formula & symmetry & case & observed & functional & result \\
\hline
Zr4Bi3 & I-43d & substitutional Sb impurity at the Bi site, substituted fraction x = 1/12 & - & r²SCAN & lattice constant a 8.811 Å; mean distance between the dopant and its 8 nearest neighbours 2.981 Å; ΔV_atom/V_atom -0.476 % \\
ZrCuGe2 & P4/nmm & substitutional Ni impurity at the Cu site, substituted fraction x = 1/8 & - & r²SCAN & lattice constant a 3.787 Å; c-axis length 9.182 Å; mean distance between the dopant and its 8 nearest neighbours 2.545 Å; ΔV_atom/V_atom -0.234 % \\
chalcopyrite-type ZnSiP2 & - & - & a = 5.4, c = 10.441 Å (chalcopyrite, 298 K) & HSE & lattice constant a 5.397 Å; c-axis length 10.46 Å \\
BaWO4 & C2/c & substitutional S impurity at the O site, substituted fraction x = 1/16 & - & HSE & lattice constant a 5.719 Å; c-axis length 13.08 Å; mean distance between the dopant and the closest atom 2.191 Å; ΔV_atom/V_atom 4.939 % \\
Ba2NiOsO6 & Fm-3m & substitutional Y impurity at the Ba site, substituted fraction x = 1/8 & - & r²SCAN & lattice constant a 8.008 Å; mean distance between the dopant and its 12 nearest neighbours 2.741 Å; ΔV_atom/V_atom -1.044 % \\
TaV2 & P6_3/mmc & - & - & r²SCAN & lattice constant a 5.068 Å; c-axis length 8.043 Å \\
Sc2SbBi & R-3m & - & - & r²SCAN & lattice constant a 4.202 Å; c-axis length 20.62 Å \\
Ag2CuVTe4 & P-42m & - & - & r²SCAN & lattice constant a 6.356 Å; c-axis length 5.979 Å; theoretical density 5.779 g/cm^3; average nearest-neighbor distance ⟨dNN⟩ 2.593 Å; average nearest-neighbor distance around Cu (CN = 4) 2.537 Å \\
beta-Y2Si2O7 & C2/m & substitutional B impurity at the Si site, substituted fraction x = 1/6 & - & HSE & lattice constant a 6.802 Å; cell length b 8.989 Å; c-axis length 4.699 Å; mean distance between the dopant and its 4 nearest neighbours 1.489 Å; ΔV_atom/V_atom -1.652 % \\
Y2IrSi & C2 & substitutional Ag impurity at the Ir site, substituted fraction x = 1/7 & - & r²SCAN & lattice constant a 4.133 Å; cell length b 10.60 Å; c-axis length 4.052 Å; mean distance between the dopant and its 2 nearest neighbours 2.637 Å; ΔV_atom/V_atom 0.903 % \\
ScIn2Ga2N5 & R3m & - & - & r²SCAN & lattice constant a 3.373 Å; c-axis length 41.61 Å \\
Cu2HgIn2S5 & P1 & substitutional Al impurity at the In site (site 1 of 2), substituted fraction x = 1/8 & - & r²SCAN & lattice constant a 3.943 Å; cell length b 5.564 Å; c-axis length 10.49 Å; mean distance between the dopant and its 4 nearest neighbours 2.292 Å; ΔV_atom/V_atom -1.549 % \\
Cr3Si-type Mo3Si & - & substitutional Hf impurity at the Mo site, 16.7% Hf doping & - & r²SCAN & lattice constant a 4.951 Å; mean distance between the dopant and its 14 nearest neighbours 2.884 Å; ΔV_atom/V_atom 4.139 % \\
palmierite-type Ba3Nb2O8 & - & substitutional Ge impurity at the Nb site, substituted fraction x = 1/4 & - & r²SCAN & lattice constant a 6.022 Å; c-axis length 21.30 Å; mean distance between the dopant and its 4 nearest neighbours 1.760 Å; ΔV_atom/V_atom -1.587 % \\
Ni7In3 & C2/m & - & - & r²SCAN & lattice constant a 13.53 Å; cell length b 3.821 Å; c-axis length 5.275 Å; theoretical density 9.561 g/cm^3; average nearest-neighbor distance ⟨dNN⟩ 2.550 Å; lattice angle β of the conventional cell 105.8 deg \\
Cd4ZnS5 & Cm & - & - & r²SCAN & lattice constant a 7.064 Å; cell length b 4.078 Å; c-axis length 16.95 Å \\
RbAg3Te2 & P-3m1 & - & - & r²SCAN & lattice constant a 5.915 Å; c-axis length 7.245 Å \\
spinel Ni2GeO4 & - & substitutional In impurity at the Ni site, substituted fraction x = 1/8 & - & r²SCAN & lattice constant a 8.325 Å; mean distance between the dopant and its 6 nearest neighbours 2.147 Å; ΔV_atom/V_atom 3.792 % \\
tetragonal Pt3Al & P4/mbm & substitutional Na impurity at the Pt site (site 3 of 3), 4.17% Na doping & - & r²SCAN & lattice constant a 5.471 Å; c-axis length 7.926 Å; ΔV_atom/V_atom 0.542 % \\
Rb2PoCl6 & I4/m & Te substituting for Po, 1 in 4 & - & r²SCAN & lattice constant a 7.295 Å; c-axis length 10.54 Å; mean distance between the dopant and its 6 nearest neighbours 2.549 Å; ΔV_atom/V_atom -0.823 % \\
WZ InP & - & substitutional Ge impurity at the P site, substituted fraction x = 1/18 & - & r²SCAN & lattice constant a 4.171 Å; c-axis length 6.884 Å; mean distance between the dopant and its 4 nearest neighbours 2.592 Å; ΔV_atom/V_atom 0.646 % \\
K2PtC6N6 & P-31m & substitutional Ga impurity at the C site, substituted fraction x = 1/18 & - & GGA-PBEsol & lattice constant a 7.441 Å; c-axis length 6.798 Å; mean distance between the dopant and the closest atom 1.756 Å; ΔV_atom/V_atom 2.200 % \\
Ge2N2O & Cm & substitutional Na impurity at the Ge site, substituted fraction x = 1/12 & - & r²SCAN & lattice constant a 5.761 Å; cell length b 9.438 Å; c-axis length 5.124 Å; mean distance between the dopant and its 4 nearest neighbours 2.353 Å; ΔV_atom/V_atom 0.882 % \\
In5S8 & I-4m2 & - & - & r²SCAN & lattice constant a 7.595 Å; c-axis length 10.74 Å \\